First-principles data

Crystal	Space group	Functional	Remark	Energy of mixing ΔE$_{mix}$ (reference states: Na$_3$SI and Hg$_3$SI, both in space group Pm$\bar{3}$m) [meV atom⁻¹]
Na2HgSI	P4/mmm	DFT (PBE)	doubtful: the cell and its end members may not have kept one structure	-69.33